clean Ru(0001) surface, reaction Ru(chd)(CO)3 → C9H7O3Ru* + H* (by C-H scission; Ru(chd)(CO)3 = tricarbonyl(1,3-cyclohexadiene)ruthenium) at a full inhibitor layer of butylphosphonic acid (bound by BuPO3H2 → PC4H10O3* + ½ H2; 5.7 per nm²), less one molecule per cell,, A = 1.57 nm² per cell by r2SCAN+rVV10 (remark: not checked against measurements; the reference layer relaxed to a lower form) => reaction energy (from the separated reactants to the adsorbed products) 1.54 eV
surface reaction SiH₂_ads → SiH_ads + H_ads on single-crystal Mo(321) by RPBE//rev-vdW-DF2 (remark: not checked against measurements) => reaction energy (each species adsorbed separately) -0.49 eV